According to r²SCAN, the recoil ejection of Ru from the surface of bare Ru(0001) (kick along the outward normal to the Ru atom, which has 9 Ru-Ru bonds to the surface and is outermost, 0.76 nm² cell at 0 K) (remark: this method missed its lab check on differences between elements' cohesive energies) has an energy cost of removing a neutral ruthenium atom with all atomic positions fixed of 8.07 eV.

According to r2SCAN+rVV10, an anatase-type TiO₂–GeO₂ superlattice with (001) stacking (alternating 1 and 1 cation layers, stress-free, space group I-4m2, axes of the ideal anatase cell with a ≤ b) (remark: not checked against measurements) has a lattice parameter along the a axis of 3.699 angstrom, a b-axis lattice constant of 3.699 angstrom, a c of 9.587 angstrom and a V_cell/Z of 32.79 Å^3.

According to HSE06-D3(BJ)//r2SCAN+rVV10, the reaction C2H4(g) → C2H4* (addition to dangling bonds; one C atom bonds to each site) at the two atoms of one dimer (bare Ge and bare Ge) on clean Ge(001)-(2×1) surface (slab model with a 2.56 nm² lateral cell) (remark: r2SCAN+rVV10 missed its lab check on barriers) has an activation energy from the adsorbed state of 0.37 eV, a transition state energy with respect to the isolated reactants of -0.37 eV and a backward reaction barrier of 1.06 eV.

At the r2SCAN ΔSCF level, an O_{N}-V_{N} pair in AlN (charge -2, atom: Al with 2 N at 2.09 to 2.11 Å, 3 Al at 2.53 to 2.54 Å and 1 O at 2.59 Å, 1.3 Å from the defect) (remark: such values missed their lab check, which had only other elements) shows an Al 2p core-electron binding energy shift (ΔCEBE) relative to the pristine lattice of -2.62 eV, an initial-state contribution to the Al 2p core-level shift relative to the perfect crystal of -1.73 eV and a core-hole screening component of the aluminum 2p XPS chemical shift vs. the defect-free crystal of -0.89 eV.

At the ωB97M-V//ωB97X-D3(BJ) level, Br-atom loss on electron ionization of gaseous TaClBr₃ (products: TaClBr₂⁺ + Br + 2 e⁻) (remark: not checked against measurements) shows a 0 K thermochemical threshold energy of 11.10 eV.

According to PBEsol ΔSCF on r2SCAN+rVV10 geometries, a Ta atom (bonded to 5 Cl, and to O of the surface) of intact adsorbed TaCl5 on SiO₂ (amorphous, Si-CH₃ coverage 4.1 nm⁻²) (adsorbed at an areal density of 0.69/nm²) (remark: not checked against measurements; one small patch, and a learned potential made the glass; less sure for a transition metal in a compound) has a tantalum 4f7/2 core-electron binding energy shift (ΔCEBE) from Ta bonded to 5 Cl in gaseous TaCl₅ of -1.47 eV.

According to ωB97M(2)//PBE0-D3(BJ), the gas-phase reaction SiH3F → SiH2F + H (remark: not checked against measurements) has a reaction enthalpy Δ_rH at T = 298 K of 395.0 kJ/mol.

According to HSE06 + Boltzmann transport with a constant relaxation time, cubic Pb₃Ca in Pm-3m, no. 221 (relaxed using the r2SCAN functional) (remark: the same calculation in r2SCAN missed its lab check on Hall coefficients for a constant mean free path; the lattice has imaginary phonons at 295 K in one or more functionals) has an ordinary low-field Hall coefficient R_H at 295 K (negative for electrons) of -7.66 ×10⁻¹⁰ m³/C.